formula  case  functional  remark  2nd smallest bond length r(Li–O) at the defect centre [Å]  length of the shortest Li–O bond at the defect center [Å]
B4 ZnO  Li_Zn–Li_i, charge 0, Cs symmetry  PBEsol at r2SCAN's lattice  the structure may be metastable in r2SCAN  1.819  1.815